Simulation summary

| compound | symmetry | functional | mean atomic volume [Å^3/atom] |
|---|---|---|---|
| As2Se2S | P2_1/m, No. 11 | r2SCAN+rVV10 | 24 |
| Mg5PbBi2 | P-3m1, No. 164 | DFT-r2SCAN | 28 |